optB88-vdW//rev-vdW-DF2 gives the reaction cyclo[C(C)CCC(C)CHCH]* → CCCHCHC(C)CC* on Ru(10-15) (remark: not checked against measurements) a ΔE_rxn (species adsorbed separately) of -0.65 eV.